* gallium zinc oxide (amorphous, 5 Ga per 1 Zn), O atom (bonded to 2 Ga and 1 Zn; 2.51 Å from the defect) at an O vacancy holding one H (charge +1; as H on metal; the missing O was bonded to 2 Ga and 1 Zn; nearest metals Ga at 1.6 Å, Zn at 2.3 Å, Ga at 2.8 Å, Ga at 2.8 Å and Ga at 3.2 Å): LAK on r2SCAN geometries (remark: such values missed their lab check; a learned potential made the glass) quadrupole coupling C_Q of ¹⁷O 5.21 MHz
* amorphous In-Zn oxide (In:Zn = 1:2), O atom (bonded to 3 In and 1 Zn; 3.29 Å from the defect) at an O vacancy (charge +2; the missing O was bonded to 1 In and 3 Zn; nearest metals Zn at 2.3 Å, In at 2.4 Å, Zn at 2.8 Å, Zn at 2.9 Å and Zn at 3.0 Å): HSE06 on r2SCAN geometries (remark: such values missed their lab check; a learned potential made the glass) quadrupole coupling C_Q of ¹⁷O -2.86 MHz
* amorphous In-Ga-Zn-O (In:Ga:Zn = 5:1:3), O atom (bonded to 1 In and 2 Ga; 3.53 Å from the defect) at interstitial H (charge +1; as a hydroxyl; nearest metals In at 2.6 Å, In at 2.6 Å, In at 2.7 Å, In at 2.7 Å and In at 2.8 Å): r2SCAN meta-GGA (remark: such values missed their lab check; a learned potential made the glass) quadrupole coupling C_Q of ¹⁷O -4.27 MHz, field-gradient asymmetry η 0.83
* amorphous In-Ga oxide (In:Ga = 1:1), O atom (bonded to 1 In and 2 Ga at 1.86 to 2.15 Å) (the lower in coupling of 2 such), defect-free, quenched sample 6: HSE06 on r2SCAN geometries (remark: such values missed their lab check; a learned potential made the glass) quadrupole coupling C_Q of ¹⁷O 4.51 MHz
* amorphous In-Ga-Zn-O (In:Ga:Zn = 10:1:1), O atom (bonded to 3 In; 3.68 Å from the defect) at an O vacancy (charge 0; the missing O was bonded to 2 In, 1 Ga and 1 Zn; nearest metals In at 1.4 Å, Ga at 1.7 Å, In at 2.5 Å, Zn at 2.6 Å and In at 3.5 Å): HSE06 on r2SCAN geometries (remark: such values missed their lab check; a learned potential made the glass) quadrupole coupling C_Q of ¹⁷O 5.34 MHz
* amorphous In-Ga-Zn-O (In:Ga:Zn = 3:2:1), O atom (bonded to 3 In and 1 Ga; 3.09 Å from the defect) (the higher in coupling of 2 such) at interstitial H (charge +1; as a hydroxyl; nearest metals Ga at 2.4 Å, In at 2.6 Å, Ga at 2.7 Å, Ga at 3.1 Å and Ga at 3.2 Å): HSE06 on r2SCAN geometries (remark: such values missed their lab check; a learned potential made the glass; includes a lasting rearrangement of the glass) quadrupole coupling C_Q of ¹⁷O 3.66 MHz
* amorphous In-Ga-Zn-O (In:Ga:Zn = 2:1:2), O atom (bonded to 1 In, 1 Ga and 1 Zn; 3.68 Å from the defect) at interstitial H (charge +1; as a hydroxyl; nearest metals Zn at 2.5 Å, In at 2.7 Å, Zn at 2.7 Å, In at 2.8 Å and In at 3.5 Å): r2SCAN meta-GGA (remark: such values missed their lab check; a learned potential made the glass; includes a lasting rearrangement of the glass) quadrupole coupling C_Q of ¹⁷O 4.57 MHz, field-gradient asymmetry η 0.78
* amorphous Ga-Zn oxide (Ga:Zn = 1:5), O atom (bonded to 1 Ga and 2 Zn; 3.30 Å from the defect) at interstitial H (charge +1; as a hydroxyl; nearest metals Zn at 2.4 Å, Zn at 2.5 Å, Zn at 2.6 Å, Zn at 2.6 Å and Ga at 2.8 Å): LAK on r2SCAN geometries (remark: such values missed their lab check; a learned potential made the glass) quadrupole coupling C_Q of ¹⁷O 3.00 MHz
* amorphous In-Ga oxide (In:Ga = 1:5), O atom (bonded to 2 In and 1 Ga at 1.90 to 2.26 Å), defect-free, quenched sample 6: r2SCAN meta-GGA (remark: such values missed their lab check; a learned potential made the glass) quadrupole coupling C_Q of ¹⁷O 4.93 MHz, field-gradient asymmetry η 0.50
* gallium zinc oxide (amorphous, 2 Ga per 1 Zn), O atom (bonded to 2 Ga and 1 Zn at 1.81 to 1.99 Å) (the higher in coupling of 2 such), defect-free, quenched sample 6: r2SCAN meta-GGA (remark: such values missed their lab check; a learned potential made the glass; the sign means little, as η is near 1) quadrupole coupling C_Q of ¹⁷O 4.33 MHz, field-gradient asymmetry η 0.98
* amorphous In-Ga-Zn-O (In:Ga:Zn = 1:2:1), O atom (bonded to 1 In, 2 Ga and 1 Zn; 3.69 Å from the defect) at an O vacancy (charge 0; the missing O was bonded to 2 Ga and 1 Zn; nearest metals Ga at 1.6 Å, Ga at 1.9 Å, Zn at 2.6 Å, Ga at 3.0 Å and Ga at 3.1 Å): HSE06 on r2SCAN geometries (remark: such values missed their lab check; a learned potential made the glass) quadrupole coupling C_Q of ¹⁷O 1.45 MHz
* amorphous In-Ga-Zn-O (In:Ga:Zn = 2:1:3), O atom (bonded to 2 In and 2 Zn; 3.64 Å from the defect) at interstitial H (charge +1; as a hydroxyl; nearest metals Ga at 2.5 Å, In at 2.5 Å, Ga at 2.8 Å, Zn at 2.9 Å and In at 2.9 Å): r2SCAN meta-GGA (remark: such values missed their lab check; a learned potential made the glass) quadrupole coupling C_Q of ¹⁷O 3.15 MHz, field-gradient asymmetry η 0.58
* indium zinc oxide (amorphous, 1 In per 5 Zn), O atom (bonded to 4 Zn; 3.56 Å from the defect) at an O vacancy (charge 0; the missing O was bonded to 2 In and 2 Zn; nearest metals In at 1.5 Å, Zn at 2.0 Å, In at 2.5 Å, Zn at 2.5 Å and Zn at 3.3 Å): LAK on r2SCAN geometries (remark: such values missed their lab check; a learned potential made the glass; includes a lasting rearrangement of the glass) quadrupole coupling C_Q of ¹⁷O 3.09 MHz
* amorphous In-Ga-Zn-O (In:Ga:Zn = 1:1:2), O atom (bonded to 4 In; 3.40 Å from the defect) at interstitial H (charge -1; as a hydroxyl; nearest metals Zn at 2.5 Å, Zn at 2.6 Å, Ga at 2.7 Å, In at 2.9 Å and Zn at 3.0 Å): HSE06 on r2SCAN geometries (remark: such values missed their lab check; a learned potential made the glass; metals trap two of the electrons, and in HSE06 such forms are almost never as stable as charge +1; includes a lasting rearrangement of the glass) quadrupole coupling C_Q of ¹⁷O -2.57 MHz
* indium gallium oxide (amorphous, 2 In per 1 Ga), O atom (bonded to 2 In and 2 Ga; 3.07 Å from the defect) at an O vacancy (charge 0; the missing O was bonded to 4 In; nearest metals In at 1.7 Å, In at 1.9 Å, In at 2.3 Å, In at 2.4 Å and Ga at 3.5 Å): LAK on r2SCAN geometries (remark: such values missed their lab check; a learned potential made the glass; it may ionize in a larger cell) quadrupole coupling C_Q of ¹⁷O 2.18 MHz
* gallium zinc oxide (amorphous, 1 Ga per 2 Zn), O atom (bonded to 2 Ga and 1 Zn at 1.85 to 2.04 Å), defect-free, quenched sample 4: r2SCAN meta-GGA (remark: such values missed their lab check; a learned potential made the glass) quadrupole coupling C_Q of ¹⁷O 4.94 MHz, field-gradient asymmetry η 0.39